With r2SCAN+rVV10, we obtain for Ta2MoS6 [C2/m] a g(EF) of 0.26 per eV per atom.
Calculations on intermetallic Ir3Cu2 [R-3m, #166] with DFT-r2SCAN yield a g(EF) of 0.77 per eV per atom.